Calculated properties

r²SCAN+rVV10 gives tricarbonyl(trimethylenemethane)ruthenium adsorbed on a full inhibitor layer of benzoic acid (bound by PhCOOH → C7H5O2* + ½ H2; 1.9 per nm²), less one molecule per cell, on clean Ru(0001) (1.57 nm² cell) a closest Ru···Ru contact between the adsorbed molecule and the surface of 2.69 angstrom, a shortest distance from the molecule's C to the surface's Ru of 1.92 angstrom, an elevation of the precursor's Ru above the highest non-hydrogen atom of the undisturbed layer of 0.1 angstrom and a total Bader charge of the adsorbed molecule of -1.19 e.